Simulation summary

According to r2SCAN+rVV10, Ca3Al2As4 in C2/c has a time between a hot electron's emissions of polar phonons of 9.6 fs, a cooling rate of a hot electron by polar phonons of 2.354 eV/ps, a mass of a hot electron of 1.004 mₑ, a time between a hot hole's emissions of polar phonons of 15.1 fs, a cooling rate of a hot hole by polar phonons of 1.531 eV/ps and a mass of a hot hole of 0.404 mₑ.